[ωB97M(2)//PBE0-D3(BJ)] gas-phase reaction GaMe2(dmae) → GaMe2 + dmae, dmae: 2-dimethylaminoethoxo (remark: not checked against measurements): bond dissociation enthalpy at 298 K = 472.9 kJ/mol
[CCSD(T)//PBE0-D3(BJ)] gas-phase reaction SbMe2(SiMe3) → SbMe2 + SiMe3: bond dissociation enthalpy at 298 K = 253.2 kJ/mol
[PBE0-D3(BJ)] gas-phase reaction Ru(nacnac)3 → Ru(nacnac)2 + nacnac, nacnac: N,N'-dimethyl-2,4-pentanediiminato (remark: not checked against measurements; a ground state's spin is unsure): bond dissociation enthalpy at 298 K = 303.8 kJ/mol, reaction entropy at 298 K and 1 bar = 261 J/(mol K)
[ωB97M-V//PBE0-D3(BJ)] the gas-phase reaction Mo(NEt2)4 → Mo(NEt2)3 + NEt2 (remark: not checked against measurements): bond dissociation enthalpy at 298 K = 264.8 kJ/mol, Gibbs energy of reaction at 298 K and 1 bar = 202 kJ/mol, Gibbs energy of reaction at 500 K and 1 bar = 156 kJ/mol, Gibbs energy of reaction at 700 K and 1 bar = 110 kJ/mol
[r²SCAN-D4//PBE0-D3(BJ)] gas-phase reaction ZrI → Zr + I (remark: not checked against measurements; spin-orbit coupling is treated only roughly; a ground state's spin is unsure): bond dissociation enthalpy at 298 K = 353.1 kJ/mol
[ωB97M-V//PBE0-D3(BJ)] the gas-phase reaction InCl2I → InCl2 + I (remark: not checked against measurements): bond dissociation enthalpy at 298 K = 246.1 kJ/mol, Gibbs energy of reaction at 298 K and 1 bar = 207 kJ/mol, Gibbs energy of reaction at 500 K and 1 bar = 180 kJ/mol, Gibbs energy of reaction at 700 K and 1 bar = 152 kJ/mol
[r²SCAN-D4//PBE0-D3(BJ)] gas-phase reaction HfCl2(OiPr)2 → HfCl2(OiPr) + OiPr (remark: not checked against measurements): bond dissociation enthalpy at 298 K = 492.0 kJ/mol
[r²SCAN-D4//PBE0-D3(BJ)] gas-phase reaction SiMe3(NiPr2) → SiMe3 + NiPr2 (remark: not checked against measurements): bond dissociation enthalpy at 298 K = 344.8 kJ/mol
[ωB97M-V//PBE0-D3(BJ)] gas-phase reaction SnEtCl3 → SnEtCl2 + Cl: bond dissociation enthalpy at 298 K = 367.3 kJ/mol, Gibbs energy of reaction at 298 K and 1 bar = 327 kJ/mol, Gibbs energy of reaction at 500 K and 1 bar = 298 kJ/mol, Gibbs energy of reaction at 700 K and 1 bar = 269 kJ/mol
[r²SCAN-D4//PBE0-D3(BJ)] gas-phase reaction AlMe2(O2CH) → AlMe2 + O2CH (remark: not checked against measurements): bond dissociation enthalpy at 298 K = 539.4 kJ/mol
[ωB97M-V//PBE0-D3(BJ)] gas-phase reaction Co(triaz)3 → Co(triaz)2 + triaz, triaz: 1,3-diisopropyltriazenido (remark: not checked against measurements; the functionals disagree widely; a ground state's spin is unsure): bond dissociation enthalpy at 298 K = 198.2 kJ/mol, Gibbs energy of reaction at 298 K and 1 bar = 103 kJ/mol, Gibbs energy of reaction at 500 K and 1 bar = 40 kJ/mol, Gibbs energy of reaction at 700 K and 1 bar = -21 kJ/mol
[PBE0-D3(BJ)] gas-phase reaction HfH(OMe)3 → HfH(OMe)2 + OMe (remark: not checked against measurements): bond dissociation enthalpy at 298 K = 496.1 kJ/mol, reaction entropy at 298 K and 1 bar = 175 J/(mol K)
[CCSD(T)//PBE0-D3(BJ)] the gas-phase reaction SbI2 → SbI + I: bond dissociation enthalpy at 298 K = 192.0 kJ/mol
[ωB97M-V//PBE0-D3(BJ)] gas-phase reaction Co(CO)2(NO)(CNMe) → Co(CO)(NO)(CNMe) + CO, CNMe: methyl isocyanide (remark: this method missed its lab check; the functionals disagree widely; spin-contaminated): bond dissociation enthalpy at 298 K = 112.1 kJ/mol, Gibbs energy of reaction at 298 K and 1 bar = 63 kJ/mol, Gibbs energy of reaction at 500 K and 1 bar = 29 kJ/mol, Gibbs energy of reaction at 700 K and 1 bar = -5 kJ/mol
[ωB97M-V//PBE0-D3(BJ)] gas-phase reaction ZnCl(OH) → Zn(OH) + Cl: bond dissociation enthalpy at 298 K = 439.5 kJ/mol, Gibbs energy of reaction at 298 K and 1 bar = 401 kJ/mol, Gibbs energy of reaction at 500 K and 1 bar = 374 kJ/mol, Gibbs energy of reaction at 700 K and 1 bar = 348 kJ/mol
[PBE0-D3(BJ)] gas-phase reaction Sn(iPrCp)2 → Sn(iPrCp) + iPrCp (remark: not checked against measurements): bond dissociation enthalpy at 298 K = 261.2 kJ/mol, reaction entropy at 298 K and 1 bar = 223 J/(mol K)